Calculated properties

formula & symmetry & case & theory & remark & result \\
\hline
α-quartz SiO$_2$ & - & carbon-germanium pair (C$_\text{O}$–Ge$_\text{Si}$), charge state -2, C1 symmetry & RPBE at r2SCAN's lattice & - & average distance between the defect C atom and 2 neighboring Si atoms 1.774 Å \\
adsorbate-free Co (0001) facet & - & surface Co atom (bonded to 9 Co, and to Cl of the adsorbate; level with the adsorbate-free surface's top heavy atom; one of 3 alike) beside the adsorbed product of the step HfCl4 → HfCl3* + Cl*, surface coverage 1.19 nm⁻² & PBEsol ΔSCF on r2SCAN+rVV10 geometries & its lab check passed, but had no case like this; its calibration, in a metal, may not carry over; the product may have lower forms; about the mean of a spin-split line & Co 2p3/2 core-level binding energy relative to E$_F$ (calibrated against one experimental peak) 778.15 eV \\
Si$_2$H$_6$* on Br-precovered Mo(110), 3.6 Br nm⁻² & - & 1.12 nm² surface supercell & optB88-vdW//rev-vdW-DF2 & the same calculation in rev-vdW-DF2 missed its lab check on clean surfaces; it may split as it lands & adsorption energy E$_{ads}$ (negative = bound) -1.89 eV \\
amorphous In-Ga-Zn oxide (In:Ga:Zn = 3:2:1) & - & O atom (bonded to 2 In and 2 Ga; 3.37 Å from the defect) at interstitial H (charge +1; as a hydroxyl; nearest metals Ga at 2.4 Å, In at 2.6 Å, In at 2.9 Å, In at 2.9 Å and In at 3.1 Å) & HSE06 on r2SCAN geometries & such values missed their lab check; a learned potential made the glass; includes a lasting rearrangement of the glass & ¹⁷O QCC (C_Q) -2.87 MHz \\
rock salt TiN & - & substitutional silicon on the nitrogen site (Si$_\text{N}$) & RPBE & not checked against measurements & V$_{rel}$ 13.0 Å^3; biaxial strain coefficient of the formation energy, (001) plane, tensile strain positive -329 meV/%; strain coefficient of the formation energy for uniaxial stress along [100], tension positive -134 meV/% \\
MnF$_2$(H$_2$O)$_4$⁺ (aq) & - & octahedral, S = 2 & B3LYP-D4/C-PCM with 12 explicit outer waters & - & average first-shell Mn–F distance 1.815 Å; mean Mn–O(aqua) distance 2.120 Å; number of hydrogen bonds accepted from the solute by outer-shell water molecules 8; H-bond count with outer waters (solute as acceptor) 3 \\
isolated slab with 8 metal-atom layers built from bulk P42/nmc ZrO$_2$ in the (112) orientation & - & indices referred to a 3.6 × 3.6 × 5.2 Å cell, 1 O adsorbed as peroxide per 37 Å² surface cell on each side & one-shot HSE06 on r2SCAN+rVV10 orbitals and geometries & this method missed its lab check; the k-mesh can miss a band edge & depth of the bulk valence band maximum below the average of the two surface vacuum levels 8.18 eV \\
cubic BAs & - & substitutional magnesium on the boron site (Mg$_\text{B}$), charge -1, defect conc. 1E20 cm-3, w/o free-carrier scattering & r2SCAN + T-matrix and Boltzmann transport & this method missed its lab check on dopants that give free carriers & reduction in lattice thermal conductivity at 300 K 91 %; increase in inverse thermal conductivity at 300 K 7.0 m K/kW \\
amorphous Si$_2$N$_2$O substrate exposing 1.7 NH$_2$, 3.4 OH and 3.4 NH sites per square nanometer & - & reaction O-H* + Si3H8 → O-SiH2(SiH3)* + SiH4, 10 Pa gas pressure, 1.18 nm² cell & transition-state theory on r2SCAN+rVV10 & this method missed its lab check on sticking probabilities; its edge-sharing tetrahedra may be unusually reactive; one patch of a glass that a learned potential made; the slab has a lower form; with estimated vibrations & base-10 logarithm of the per-site net rate in s⁻¹ at 150 °C, assuming no competing reactions -13.8; base-10 logarithm of the per-site net rate in s⁻¹ at 250 °C, assuming no competing reactions -11.5; base-10 logarithm of the per-site net rate in s⁻¹ at 350 °C, assuming no competing reactions -9.9; base-10 logarithm of the per-site net rate in s⁻¹ at 450 °C, assuming no competing reactions -8.7 \\
gas-phase reaction CuCl(NCMe) → CuCl + MeCN & - & NCMe: acetonitrile & a collision-limit estimate on ωB97M(2)//PBE0-D3(BJ) & not checked against measurements & log10 of the upper limit to the high-pressure-limit rate constant (s⁻¹) at 200 °C -3.6; log10 of the upper limit to the high-pressure-limit rate constant (s⁻¹) at 300 °C 0.1; log10 of the upper limit to the high-pressure-limit rate constant (s⁻¹) at 400 °C 2.7 \\
N diffusing outward at the Ir(111) surface & - & 5.2 nitrogen adatoms per square nanometer (3 per cell), all left on the surface but the most weakly bound, which reaches its best buried site no deeper than 2.15 Å from its best site 2.15 to 4.3 Å down & RPBE + harmonic transition-state theory on rescaled rev-vdW-DF2 geometries and vibrations & not checked against measurements & log10 of the rate coefficient in 1/s at 200 °C -7.7; log10 of the rate coefficient in 1/s at 300 °C -4.1; log10 of the rate coefficient in 1/s at 400 °C -1.5 \\
L12 Pt$_3$Ag & Pm$\bar{3}$m & single-crystalline, (110) top surface, I ∥ [001], specularity parameter p = 0 at all surfaces & r2SCAN + a Boltzmann size-effect model & not checked against measurements; its bulk resistivity comes from a calculation that missed its lab check & resistivity at 295 K for a film thickness of 5 nm 19.1 μΩ-cm; resistivity at 295 K for a film thickness of 10 nm 14.3 μΩ-cm; resistivity at 295 K for a film thickness of 20 nm 11.6 μΩ-cm \\
a-In$_2$O$_3$ with interstitial H & - & structure 2, 180 atoms per cell, E$_F$ = E$_C$, μ = ½E(H$_2$) & HSE06 (relaxed in HSE06) & a learned potential made the glass; not checked against measurements; includes a lasting rearrangement of the glass & E$_{form}$ at the most stable site (OH beside 2 trapped e⁻, q = -1) 0.57 eV \\
the gas-phase dissociative electron attachment e⁻ + SnEtCl → SnEt⁻ + Cl & - & - & r2SCAN-D4//ωB97X-D3(BJ) & not checked against measurements & 0 K thermochemical limit for the reaction 2.92 eV \\
single aluminum atom adsorbed on the Ca-terminated (311) facet of Al$_2$Ca in the C15 phase & - & most stable termination, unreconstructed & RPBE & the same calculation in r2SCAN missed its lab check on pure metals' adatoms; this ideal face wouldn't be stable in equilibrium & migration energy along [0$\bar{1}$1] 0.71 eV \\
periclase (MgO) & - & interstitial oxygen (O$_\text{i}$), charge -1, spin 1/2, about D3d symmetry, nucleus: Mg with 6 O at 2.11 to 2.17 Å, 2.63 Å from the atom with the most spin, mean of 2 alike & HSE06 hybrid DFT & this charge is never the stable one; the isotropic part lacks core polarization & ²⁵Mg HFC principal component A$_{ii}$ (smallest in magnitude) 0.39 MHz; ²⁵Mg A-tensor eigenvalue ranked second by absolute value 1.05 MHz; largest-magnitude principal value of the ²⁵Mg hyperfine tensor 1.05 MHz \\
water attack on cluster-modeled SiGe (Ge(GeH$_3$)$_2$(OH)-SiH$_3$) with Ge-Si bond rupture in aqueous solution & - & 3 additional explicit water molecules, pure water, direct pathway without an adduct & ωB97M-V/SMD//B3LYP-D4 & this method missed its lab check; ωB97M-V's barriers for Ge and SiGe are far above those from measured etch rates & in vacuo electronic energy contribution to the free energy of activation at 25 °C 145.8 kJ/mol; ΔΔG‡_solv (continuum model, 25 °C) -23.6 kJ/mol; zero-point energy contribution to the Gibbs free energy of activation at 25 °C -0.9 kJ/mol; finite-temperature enthalpy correction to the Gibbs free energy barrier (without ZPVE) at 25 °C -0.5 kJ/mol; −TΔ‡S (25 °C) 46.3 kJ/mol \\
anatase TiO2 & I41/amd & Al on Ti's site next to interstitial H, in its lowest form at each charge & r2SCAN meta-GGA & not checked against measurements & relaxation volume in charge state 0 -2.0 Å^3; dE_f/dε for biaxial strain in the (001) plane, tension positive, q = 0 -3 meV/%; dE_f/dε for uniaxial stress ∥ [100] (ε > 0 in tension, q = 0, min. over orientations) -8 meV/%; dE_f/dε for uniaxial stress ∥ [100] (ε > 0 in tension, q = 0, max. over orientations) 5 meV/% \\
ZrSi & Cmcm & Zr on Si's site paired with one Si vacancy & PBEsol + transition-state theory with r2SCAN vibrations & the same calculation in r2SCAN missed its lab check on diffusion in compounds & log10 of the defect diffusion coefficient along the a axis in cm²/s at 300 °C -35.9 \\
RhAl & Pm-3m & free-standing 0.63 nm thick (110) film, 3 atomic layers, with 8 N atoms/nm² adsorbed in an ordered layer on the top face & PBEsol on rescaled r2SCAN geometries & functionals differ widely on its moments & electronic density of states D(E$_F$) per atom of the conducting material 0.661 states/(eV atom) \\
alpha-Si$_3$N$_4$ & - & substitutional antimony on the silicon site (Sb$_\text{Si}$), substitutional on Wyckoff letter c (multiplicity 6), nitrogen coordination number 4, mean neighbour distance 1.74 Å & r2SCAN with HSE06 band edges & a charge may not be stable; the host's gap may be too narrow; this method missed its lab check & ε(-/2-) − E$_v$ 5.47 eV; E$_c$ − ε(-/2-) 0.66 eV \\
ZrAl3-type Pd$_3$In & - & r²SCAN geometry & r2SCAN with spin–orbit coupling + Boltzmann transport with a constant relaxation time & the same calculation in r2SCAN missed its lab check on Hall coefficients for a constant mean free path & ordinary Hall effect (OHE) coefficient in a weak a-axis magnetic field at 295 K (negative for electrons) 11.2 ×10⁻¹⁰ m³/C; 295 K low-field ordinary Hall coefficient (B along c, electrons negative, holes positive) 2.19 ×10⁻¹⁰ m³/C; ordinary Hall coefficient R$_0$ in the weak-field limit at 295 K, averaged over directions (negative for electron-like carriers) 8.17 ×10⁻¹⁰ m³/C \\
wurtzite-structure GaN containing 16.7 at.% calcium and 16.7 at.% hafnium relative to total cations & - & zero stress, one Ga$_{32}$Ca$_8$Hf$_8$N$_{48}$ SQS supercell, coherent switching path through the planar layered-hexagonal structure & HSE06 on r2SCAN+rVV10 geometries & not checked against measurements & polarisation switching barrier 247.4 meV per formula unit \\
isolated system of one neutral yttrium atom and one neutral bismuth atom & - & lowest-energy state found, with respect to the isolated atoms & scalar-relativistic LDA & not checked against measurements & energy relative to the separated atoms at R = 0.8 Å 741.1 eV; energy relative to the separated atoms at R = 0.9 Å 458.9 eV; energy relative to the separated atoms at R = 1 Å 293.6 eV \\
dissociative electron capture by gaseous BH$_3$(NH$_3$) to give BH$_2$(NH$_3$) + H⁻ & - & - & B2GP-PLYP-D3(BJ)//ωB97X-D3(BJ) & not checked against measurements & 0 K thermochemical limit for the reaction 3.75 eV \\
isolated system of one neutral titanium atom and one neutral lead atom & - & lowest-energy state found, with respect to the isolated atoms & scalar-relativistic LDA & not checked against measurements; lacks spin-orbit coupling, which matters here & energy relative to the separated atoms at R = 1 Å 186.6 eV; energy relative to the separated atoms at R = 1.1 Å 123.6 eV; energy relative to the separated atoms at R = 1.2 Å 82.37 eV; energy relative to the separated atoms at R = 1.3 Å 54.81 eV; energy relative to the separated atoms at R = 1.4 Å 36.25 eV; energy relative to the separated atoms at R = 1.5 Å 23.37 eV \\
amorphous oxide of In and Zn in the atomic ratio 1:5 & - & Zn atom (bonded to 5 O at 1.97 to 2.40 Å), defect-free, melt-quenched sample 2 & HSE06 on r2SCAN geometries & such values missed their lab check; a learned potential made the glass & electric quadrupole interaction constant C_Q(⁶⁷Zn) 9.6 MHz \\
gaseous SCl3⁺ & - & singlet, cation of: sulfur trichloride & ωB97X-D3(BJ) & - & net atomic charge of sulfur in the Hirshfeld scheme 0.45 e; Hirshfeld charge per Cl atom 0.18 e \\
amorphous Al2O3 with 7.2 OH per nm² & - & reaction O-H* + Ru(tmm)(CO)3 → O-Ru(CO)3(tmm·H)* (Ru(tmm)(CO)3 = tricarbonyl(trimethylenemethane)ruthenium) at a full inhibitor layer of (dimethylamino)trimethylsilane (bound by SiMe3(NMe2) + H* → SiC3H9* + C2H7N; 2.7 per nm²), less one molecule per cell,, 1.11 nm² cell, gas at 10 Pa & transition-state theory on ωB97M-V//r2SCAN+rVV10 & not checked against measurements; one patch of a glass that a learned potential made; the product can fall back, so it assumes a further step that takes 1 s; the slab has a lower form; with estimated vibrations & base-10 logarithm of the per-site net rate in s⁻¹ at 150 °C, assuming no competing reactions -9.4; base-10 logarithm of the per-site net rate in s⁻¹ at 250 °C, assuming no competing reactions -8.6; base-10 logarithm of the per-site net rate in s⁻¹ at 350 °C, assuming no competing reactions -9.4 \\
tetragonal WSi$_2$ & I4/mmm & C11b-type structure, fully relaxed shear deformation in the (010)[100] system & r2SCAN meta-GGA & this method missed its lab check; in r2SCAN an instability sets in before the peak & theoretical shear strength at the first true-stress peak 37.9 GPa; theoretical shear strength normalised by the shear modulus 0.173 \\
HfO2/nitrided SiO2 on Si(001) & - & Si dangling bond (backed by three Si) (charge 0; spin moment 1 μB; 0.5 Å into the Si from the Si/SiO2 interface at the channel's lower face; nearest its centre are Si at 0.0 Å, Si at 2.3 Å and Si at 2.3 Å) in a stack & PBEsol on HSE06 geometries & atoms' shifts narrowly missed their lab check; one small model of the interface & defect-induced initial-state Si 2p core-level shift for one atom 3.6 Å from the defect center 0.01 eV; initial-state contribution to the defect-induced Si 2p binding-energy shift ΔE$_B$, averaged over 2 atoms at a distance of 3.7 Å from the defect center 0.02 eV; defect-induced initial-state Si 2p core-level shift for one atom 3.9 Å from the defect center -0.02 eV; initial-state contribution to the defect-induced Si 2p binding-energy shift ΔE$_B$, averaged over 2 atoms at a distance of 4.0 Å from the defect center -0.01 eV; defect-induced initial-state O 1s core-level shift for one atom 4.0 Å from the defect center 0.00 eV \\
diamond cubic Si & Fd-3m & Ga on Si's site next to S on Si's site, charge +1, atom: Si with 3 Si at 2.35 to 2.37 Å and 1 S at 2.36 Å, 2.4 Å from the defect & PBEsol ΔSCF on r2SCAN geometries & such values missed their lab check; one k-point can split like atoms by about 0.3 eV; the frozen core may make Si's shifts 10 to 20% too large; less sure, as charge may have moved towards the hole & Si 2p core-level binding energy shift from the defect-free crystal 1.15 eV \\